Simulation summary

boron nitride (#216)
functional: PBE+D3(BJ)
harmonic mean of the directional hole effective masses: 0.522 mₑ